First-principles data

Formula  Symmetry  System  Method  Remark  Result
rhombohedral Zr2GaC  #160  -  PBEsol  -  DOS within ~0.2 eV of EF 0.399 states/eV per atom; average vF 4.165 10⁵ m/s; G_Hill 87.20 GPa; isotropic Young's modulus in the Voigt–Reuss–Hill (VRH) scheme 215.0 GPa; elastic stiffness constant C11 271.8 GPa; elastic stiffness constant C12 78.34 GPa
tetragonal Cd2TiO4  #95  -  mBJ  -  photon energy at which the absorption coefficient reaches 10 μm⁻¹ 4.126 eV; power reflection coefficient at 589 nm 12.29 %; index of refraction at 589 nm 2.080; optical constant k at λ = 589 nm 0.000; index of refraction at 193 nm 2.143; optical constant k at λ = 193 nm 1.215
monoclinic PtTa2Te3Se3  #8  -  r2SCAN+rVV10  -  average nearest-neighbor distance around Se (CN = 3) 2.598 Å; average nearest-neighbor distance around Te (CN = 3) 2.789 Å
tetragonal Ti2Rh9Zn  #123  neutral titanium-on-zinc antisite, 48-atom simulation cell, with respect to the elemental phases  PBEsol  -  formation energy E_f -2.19 eV
tetragonal MgCd3Te4  #121  -  HSE06  -  computed width of the largest electronic gap close to EF 1.938 eV; computed occupied-unoccupied gap 1.938 eV
Sc3Ru4Si  P4/mmm  neutral Sc vacancy (14-fold site), 32-atom cell  r2SCAN  -  DOS within ~0.4 eV of EF 0.773 states/eV per atom
monoclinic Hf2S3Se  #11  ultrathin sheet, 2 ML  r2SCAN+rVV10  -  ionization potential 6.31 eV
orthorhombic Sr3VN3  #63  neutral interstitial nitrogen, 28-atom supercell  PBEsol  doubtful: differences from other cells or methods may come from unequal k-meshes, smearings or other settings  largest on-site spin moment 0.303 μB
2H-BaNiO3  -  gold atom occupying a nickel lattice site, substitution level 1/6  PBEsol+DMFT  -  largest screened d-shell local moment in the paramagnetic phase 0.620 μB; largest instantaneous d-electron local moment 1.267 μB
orthorhombic Ga3Al2P4Sb  #44  -  LDA  doubtful: it includes the strain energy of another functional's geometry  enthalpy of formation -0.39 eV atom⁻¹
rhombohedral Hf6ZrCN6  #160  -  r2SCAN  -  DOS within ~0.4 eV of EF 0.278 states/eV per atom
tetragonal BaPtZn3  #107  neutral zinc vacancy (4-fold site), 25-atom supercell  HSE06  -  DOS within ~0.4 eV of EF 0.401 states/eV per atom